Calculated properties

At the r²SCAN level, intermetallic MgIrIn₄ (No. 51) shows an optical dielectric constant (real part, 633 nm) of -0.80 and a dielectric loss factor ε″ at 633 nm wavelength of 32.
At the r²SCAN+SOC level, C₂₁H₁₄N₄ (No. 2) shows a spin-orbit-induced spin splitting in the valence band of 0.00 meV, a spin-splitting coefficient α_VB of 0.00 eV Å, an energy separation of the spin-split conduction bands of 0.00 meV and a conduction-band spin-splitting constant α of 0.00 eV Å.
According to r²SCAN, the rubidium potassium ruthenium fluoride Rb₂KRuF₆ (No. 12) has a magnetization of 0.065 T.
According to r²SCAN, Bi6NbO12 (R-3) has a net magnetic moment μ of 0.00 μB per atom.
At the r²SCAN level, intermetallic TaV₂Sn (No. 123) shows a (ρλ)_max (worst transport axis) of 23.7 ×10⁻¹⁶ Ω m².
According to r²SCAN shifted to the HSE06 gap, ZnSbAsO₆ (No. 163) has an index of refraction at 589 nm for light polarized perpendicular to the c-axis of 1.99 and a refractive index along the c axis at 589 nm of 1.91.
According to r²SCAN, the chromium nickel phosphide CrNiP (No. 189) has a modulus of elasticity in shear of 92.8 GPa, an E of 234 GPa, a Poisson ratio of 0.26, a ρ of 6.57 g cm⁻³, a bulk modulus of 164 GPa and an A_U of 0.04.
According to r²SCAN, the yttrium iridium germanide Y₂Ir₃Ge (No. 194) has an elastic tensor component C11 of 325 GPa, an elastic tensor component C12 of 105 GPa, an elastic tensor component C13 of 118 GPa, an elastic tensor component C33 of 293 GPa and an elastic tensor component C44 of 55.0 GPa.
At the r²SCAN level, C54 TiSi2 (Fddd) shows an optical absorption per unit volume of a small spherical particle in water between 400 and 700 nm of 11 μm²/μm³ and an optical absorption per unit volume of a small spherical particle in water between 700 and 1350 nm of 5.8 μm²/μm³.
At the r²SCAN+rVV10 level, AgLaBaTe₂S (No. 63) shows a mean energy of the filled sulfur 3p states measured from the valence band edge of -2.64 eV.
According to r²SCAN, Y4Pd3Ga16 (P4/mmm) has an EFG V_zz (Y) of 3.15 ×10²¹ V/m² and an asymmetry parameter η of the Y EFG tensor of 0.35.
According to r²SCAN, TlAgB₂F₈ (No. 148) has a r²SCAN energy gap without spin-orbit interaction of 4.24 eV.